Computed values

Compound & Symmetry & Case & Method & QTAIM (Bader) net atomic charge of Pd at the saddle point [e] & μ(Pd) at the transition state [μB] & Transition-state relaxation volume [Å^3] & Nearest palladium-iridium distance at the transition state [Å] \\
\hline
cubic IrAl & Pm$\bar{3}$m & vacancy-mediated migration of palladium, substituting for Al, as a complex with a vacant Al site & r2SCAN & -0.13 & 0 & 5.1 & 2.40 \\